Calculated properties

Crystal & Symmetry & System & Theory & Remark & Result \\
\hline
quartz (SiO$_2$) & P3$_2$21, no. 154 & H interstitial defect paired with a P-on-Si substitution, spin magnetic moments of 1 and 0 μB in charge states +1 and 0, respectively, metastable in charge state +1 & DD-r2SCAN & one charge is never the lowest (negative U); other motions may carry the capture; one vibration describes it poorly; such barriers missed their lab check, and real ones can be far lower & Marcus-theory energy barrier to electron capture, initial charge +1 0.48 eV \\
diamond-cubic Ge & - & substitutional S dopant paired with a substitutional Al dopant, net magnetization 0 μB (q = +1), 1 μB (q = 0) & DD-r2SCAN & depends on the cell's size; such barriers missed their lab check, and real ones can be far lower & Marcus-theory energy barrier to electron capture, initial charge +1 0.32 eV; classical activation energy for hole capture at charge 0, from the CC diagram 0.66 eV; activation barrier for capture of a hole at charge 0, Marcus model 1.06 eV \\
β-Si$_3$N$_4$ & - & H interstitial defect paired with antisite Si on the N sublattice, N site surrounded by 3 Si atoms averaging 1.74 Å away, m$_{tot}$(q = 0) = 0 μB, m$_{tot}$(q = -1) = 1 μB & r2SCAN meta-GGA & one charge is never the lowest (negative U); one vibration describes it poorly; from an extrapolated curve; such barriers missed their lab check, and real ones can be far lower & Marcus-theory energy barrier to electron capture, initial charge 0 0.08 eV; classical activation energy for hole capture at charge -1, from the CC diagram 2.39 eV; activation barrier for capture of a hole at charge -1, Marcus model 1.43 eV \\
4H-SiC & - & vacant C site paired with a P-on-C substitution, one C(h) and one C(k) site, total magnetic moment 1 μB in charge state +2 and 0 μB in charge state +1, metastable configuration for charge +2 & HISS & such barriers missed their lab check, and real ones can be far lower & Marcus-theory energy barrier to electron capture, initial charge +2 1.07 eV; classical activation energy for hole capture at charge +1, from the CC diagram 0.15 eV; activation barrier for capture of a hole at charge +1, Marcus model 0.13 eV \\
monoclinic ZrO2 & P21/c & vanadium (V, which isn't a vacancy) on Zr's site, net spin 1 μB at charge 0 and 2 μB at charge -1 & HSE06 hybrid DFT & the carrier changes its orbital on the way; the host also self-traps holes; such barriers missed their lab check, and real ones can be far lower & activation barrier for capture of a hole at charge -1, Marcus model 0.28 eV \\
m-HfO$_2$ & - & vacant Hf site paired with a W-on-Hf substitution, net magnetization 1 μB (q = -1), 0 μB (q = -2) & DD-r2SCAN & one charge is never the lowest (negative U); the host also self-traps holes; such barriers missed their lab check, and real ones can be far lower & activation barrier for capture of a hole at charge -2, Marcus model 0.03 eV \\
β-Ga$_2$O$_3$ & - & Na-on-Ga substitution, Ga site surrounded by 6 O atoms averaging 2.00 Å away, m$_{tot}$(q = +2) = 2 μB, m$_{tot}$(q = +1) = 1 μB & HISS & such barriers missed their lab check, and real ones can be far lower & Marcus-theory energy barrier to electron capture, initial charge +2 1.71 eV \\
zinc-blende GaAs & F-43m & vacancy of As next to interstitial H, net spin 0 μB at charge 0 and 1 μB at charge -1, in a metastable form at charge 0 and -1 & HISS & one charge is never the lowest (negative U); from an extrapolated curve; such barriers missed their lab check, and real ones can be far lower & Marcus-theory energy barrier to electron capture, initial charge 0 0.02 eV \\